First-principles data

1. LiMnAsO4 [I-4], +0.8% uniaxial strain along [001]: PET-OMat-S (machine-learned potential) volume 14.3 Å³ per atom